First-principles data

Within r2SCAN+rVV10, a (011)-oriented TiVO4 surface (space group Pmma) is found to have an IP of 5.3 eV.
Within r2SCAN, LaScPd (space group Amm2) is found to have a cell volume per atom of 25 Å³ per atom.
Nb15MoCo16Ge12Si4 (space group I-43m) was studied in r2SCAN, where its magnetic moment equals 0.0 μB per atom.
CsPaS3 (space group Pm-3m) was studied in r2SCAN+rVV10, where its decomposition energy ΔE_d (compound minus competing phases) equals -66 meV atom⁻¹.
Within r2SCAN, a (110)-oriented ZnBeSe2 surface (space group Pmn21) is found to have a γ_surf of 0.4 J/m^2.
CaMg3Ni2H8 (space group C2/c) was studied in r2SCAN, where its cell volume per atom equals 10 Å³ per atom.
a (110)-oriented Li4Hg29Mn2Se32 surface (space group Cm) was studied in r2SCAN+rVV10, where its γ_surf equals 0.4 J/m^2.
a (101)-oriented TiCoP surface (space group Pnma) (NM calculation) was studied in r2SCAN, where its vacuum work function equals 3.8 eV.
Al17O21N3 (space group Cm) was studied in r2SCAN+rVV10, where its cell volume per atom equals 9 Å³ per atom.
Within r2SCAN, a (102)-oriented Rh2InGa surface (space group P4/mmm) (remark: on (102), next to Rh) is found to have a dissociation barrier of adsorbed H2 (r2SCAN) of 0.04 eV, a H2 dissociation TS energy (r2SCAN) of -0.51 eV and a H2 dissociated-state energy with the fragments next to each other (r2SCAN meta-GGA) of -0.91 eV.
KNaAgSbS4 (space group I-4) was studied in r2SCAN+rVV10, where its magnetic moment equals 0.0 μB per atom.
Li2VO3(OH) (space group P21) was studied in the RPA on parting layers (on PBEsol's orbitals, with r2SCAN+rVV10's spacing and relaxation), where its E_exf (RPA) equals 26.2 meV/Å².
Within r2SCAN, CsZr4N5 (space group R-3m) is found to have a shear modulus G of 91 GPa and a tensile modulus of 229 GPa.
ZnO (space group Immm) was studied in r2SCAN, where its ε_elec from r2SCAN equals 4.59. Experiment gives ZnO (P63mc) an electronic permittivity of 3.7 (optical frequencies).
RbLa2O2 (space group I4/mmm) was studied in r2SCAN+rVV10 (remark: the magnetic order is undecided), where its magnetic moment equals 0.2 μB per atom.
The (101) surface of MgZnSn2As4 (space group I-4) was studied in r2SCAN+rVV10, where its γ_surf equals 0.8 J/m^2.
Zn3SbTe2 (space group Imm2) was studied in r2SCAN+rVV10, where its shear modulus G equals 18 GPa and its tensile modulus equals 47 GPa.
ScNi3 (space group P41212) was studied in r2SCAN, where its cell volume per atom equals 13 Å³ per atom.
Within r2SCAN, Be2GeCN4 (space group I-4) is found to have a cell volume per atom of 8 Å³ per atom.
Zr12SnTa2W2O36 (space group C2) was studied in HSE06, where its calculated smallest valence-to-conduction band separation at the same k-point equals 3.00 eV.
Within RPBE, a (221)-oriented Sr6Bi3O surface (space group Cmc21) is found to have an adsorption energy of intact N2 (RPBE) of -0.21 eV.
CsHf4Ti2Si10Te2 (space group Amm2) was studied in r2SCAN+rVV10, where its magnetic moment equals 0.0 μB per atom.
The (10-17) surface of CaPbS2 (space group R-3m) was studied in r2SCAN+rVV10, where its γ_surf equals 0.5 J/m^2.
Within HSE06, Sr6PtTi5O18 (space group C2/m) is found to have a calculated energy band gap of 3.3 eV.
a (021)-oriented ZrNiH3 surface (space group Cmcm) (NM calculation) was studied in r2SCAN, where its γ_surf equals 1.4 J/m^2.
Within optB88-vdW, BaMgBiI (space group P-3m1) is found to have a magnetic moment of 0.0 μB per atom.
Within r2SCAN, LaCoSi (space group P213) is found to have a cell volume per atom of 20 Å³ per atom.
The (01-12) surface of Sr4Ga6O12(O2) (space group R3m) was studied in r2SCAN, where its γ_surf equals 1.1 J/m^2.
Ba11SrLu23AgO48 (space group P1) was studied in r2SCAN, where its magnetic moment equals 0.0 μB per atom.
PbHg2Sc3Hf3N5 (space group P3m1) was studied in r2SCAN, where its density equals 10.56 g/cm^3, its decomposition energy ΔE_d (compound minus competing phases) equals 53 meV atom⁻¹ and its density of states at the Fermi level equals 0.34 per eV per atom.
Within r2SCAN, HfF3 (space group Pnma) is found to have a magnetic moment of 0.0 μB per atom.
Within r2SCAN+rVV10, HgTiO3 (space group R3c) is found to have a cell volume per atom of 11 Å³ per atom.